Computed values

Q: What does harmonic transition-state theory on rev-vdW-DF2 give for N2H4* → NH2NH* + H* on Ru(0001) with 3.1 Me-amd per nm² (1.59 nm² cell, Me-amd: N,N'-dimethylacetamidinate) (remark: this method missed its lab check on clean surfaces' barriers; any barrier to entering the layer is left out)?
A: The log10(sr) at 300 °C, with sr the reactive sticking coefficient without blocking by the layer is -3.6.

Task: estimate the harmonic transition-state theory on rev-vdW-DF2 result for the elementary step CH3CH(CH3)OH* → CH3CH(CH3)O* + H* on PF3-covered Mo(110) with 3.6 preadsorbed PF3 per nm² (1.12 nm² cell) (remark: this method missed its lab check on clean surfaces' barriers; any barrier to entering the layer is left out; may be too fast, as any rise to the separated fragments isn't counted).
Answer: log10(sr) at 300 °C, with sr the reactive sticking coefficient without blocking by the layer 0.0